DFT results

Ag2BaGeSe3S (No. 1) by hybrid DFT (HSE06) → ion-clamped dielectric constant 6.37, index of refraction 2.52, birefringence 0.213, R (below E_g) 0.187, electronic polarizability volume 31.3 Å³ per formula unit
SrSc2O4 (Fd-3m) by DFT (r2SCAN) → ion-clamped dielectric constant 3.83, ionic permittivity 15.6, index of refraction 1.96, birefringence 0.000, R (below E_g) 0.105, electronic polarizability volume 11.5 Å³ per formula unit